Simulation summary

| Compound | Symmetry | System | Theory | κ_L,c(300 K) from DFT (r2SCAN) + phonon BTE [W/mK] |
|---|---|---|---|---|
| In2ZnSeS3 | P1 | temperature: 300 | DFT (r2SCAN) | 7.17 |
| CdGaSbTe | R3m | temperature: 300, grain: 20 | DFT (r2SCAN) | 6.42 |
| Zn2GaO2N | Cmc21 | temperature: 300 | DFT (r2SCAN) | 40.60 |
| GaCdPS | P3m1 | temperature: 300 | DFT (r2SCAN) | 17.79 |